Simulation summary

DFT-LDA run on MgYTl (space group P-62m) (remark: doubtful) finished: density of states within about 0.2 eV of the Fermi level = 0.196 states/eV per atom